Calculated properties

Q: What does r2SCAN give for orthorhombic Zr2IrPt (Pmc21, #26)?
A: The reflectivity at 450 nm is 51 %, the reflectivity at 550 nm is 50 %, the reflectivity at 633 nm is 48 % and the reflectivity at 650 nm is 47 %.

Q: What does r²SCAN+rVV10 give for TaHS (P-3m1)?
A: The reflectivity at 450 nm is 39 %, the reflectivity at 550 nm is 37 %, the reflectivity at 633 nm is 37 % and the reflectivity at 650 nm is 37 %.

Q: What does r2SCAN give for orthorhombic Sc5Ru6Si (Immm, #71)?
A: The reflectivity at 450 nm is 44 %, the reflectivity at 550 nm is 40 %, the reflectivity at 633 nm is 37 % and the reflectivity at 650 nm is 37 %.

Q: What does r2SCAN give for cubic TiW2Mn (F-43m, #216)?
A: The reflectivity at 450 nm is 54 %, the reflectivity at 550 nm is 61 %, the reflectivity at 633 nm is 64 % and the reflectivity at 650 nm is 64 %.

Q: What does r2SCAN give for Y3AgGa2 (P4/mmm)?
A: The reflectivity at 450 nm is 61 %, the reflectivity at 550 nm is 60 %, the reflectivity at 633 nm is 59 % and the reflectivity at 650 nm is 59 %.

Q: What does r2SCAN give for orthorhombic La2YGa4 (Immm, #71)?
A: The reflectivity at 450 nm is 47 %, the reflectivity at 550 nm is 49 %, the reflectivity at 633 nm is 49 % and the reflectivity at 650 nm is 49 %.

Task: estimate the r2SCAN result for monoclinic Ni3AlSi (C2/m, #12).
Answer: reflectivity at 450 nm 44 %, reflectivity at 550 nm 44 %, reflectivity at 633 nm 53 % and reflectivity at 650 nm 54 %

Task: estimate the r2SCAN result for tetragonal CoAgAl2 (P4/mmm, #123).
Answer: reflectivity at 450 nm 45 %, reflectivity at 550 nm 47 %, reflectivity at 633 nm 47 % and reflectivity at 650 nm 47 %

Q: What does r2SCAN give for tetragonal Y2ScIn (P4/mmm, #123)?
A: The reflectivity at 450 nm is 39 %, the reflectivity at 550 nm is 53 %, the reflectivity at 633 nm is 61 % and the reflectivity at 650 nm is 60 %.

Q: What does r2SCAN give for tetragonal Mo4Al (I4/m, #87)?
A: The reflectivity at 450 nm is 57 %, the reflectivity at 550 nm is 62 %, the reflectivity at 633 nm is 61 % and the reflectivity at 650 nm is 60 %.

Task: estimate the r2SCAN result for tetragonal La2CuZn3Ga4 (P-4m2, #115).
Answer: reflectivity at 450 nm 54 %, reflectivity at 550 nm 55 %, reflectivity at 633 nm 56 % and reflectivity at 650 nm 56 %

Task: estimate the r2SCAN result for tetragonal Hf2Pd2Cu2InAl (P-4m2, #115).
Answer: reflectivity at 450 nm 34 %, reflectivity at 550 nm 42 %, reflectivity at 633 nm 54 % and reflectivity at 650 nm 56 %

Q: What does r2SCAN give for rhombohedral SrNi2Ir (R-3m, #166)?
A: The reflectivity at 450 nm is 54 %, the reflectivity at 550 nm is 56 %, the reflectivity at 633 nm is 57 % and the reflectivity at 650 nm is 57 %.

Q: What does r2SCAN give for Ni4Zn3 (R-3)?
A: The reflectivity at 450 nm is 47 %, the reflectivity at 550 nm is 59 %, the reflectivity at 633 nm is 63 % and the reflectivity at 650 nm is 63 %.

Q: What does r2SCAN give for orthorhombic TbNiC2 (Amm2, #38)?
A: The reflectivity at 450 nm is 33 %, the reflectivity at 550 nm is 38 %, the reflectivity at 633 nm is 45 % and the reflectivity at 650 nm is 45 %.

Task: estimate the r2SCAN result for tetragonal YRu2Si2 (I4/mmm, #139).
Answer: reflectivity at 450 nm 37 %, reflectivity at 550 nm 46 %, reflectivity at 633 nm 47 % and reflectivity at 650 nm 46 %